Formula; System; Theory; Remark; Result
hydroxylated m-ZrO2(001) [7.5 bridging OH nm⁻², 7.5 OH nm⁻² → F]; 1.07 nm^2 surface supercell; r2SCAN+rVV10; from a provisional projection; "initial mean ICOHP of intact Zr–O backbonds, surface Zr later bonded to 2 added F -4.19 eV; mean ICOHP per intact Zr–O back bond in the modified surface, surface Zr carrying 2 added F -4.57 eV"
hydroxyl-covered MgO(111) with a starting bridging OH coverage of 13.1 nm⁻², after ligand exchange of 6.6 OH per nm² for Br; 0.92 nm^2 surface supercell; r2SCAN+rVV10; "a rebuilt layer, which a real surface needn't reach; from a provisional projection"; "initial mean ICOHP of intact Mg–O backbonds, surface Mg later bonded to 1 added Br -1.41 eV; mean ICOHP per intact Mg–O back bond in the modified surface, surface Mg carrying 1 added Br -1.42 eV"
HCl-adsorbed hydroxylated hexagonal La2O3(0001) (6.7 HCl nm⁻², rearranged OH termination); 1.20 nm^2 surface supercell; r2SCAN+rVV10; "a rebuilt layer, which a real surface needn't reach; from a provisional projection"; "mean La–O back-bond ICOHP on the unmodified surface (bonds that stay intact, surface La later lifted and bonded to 3 added Cl) -3.07 eV; average ICOHP(La–O) after modification over the back bonds that remain intact for a lifted surface La bound to 3 added Cl -3.00 eV"
α-quartz SiO2(0001) with 9.7 F per nm², after adsorption of 2.8 HF per nm²; 1.44 nm^2 surface supercell; r2SCAN+rVV10; "a rebuilt layer, which a real surface needn't reach; from a provisional projection"; "initial mean ICOHP of intact Si–O backbonds, surface Si later bonded to 1 added F -9.14 eV; mean ICOHP per intact Si–O back bond in the modified surface, surface Si carrying 1 added F -9.23 eV"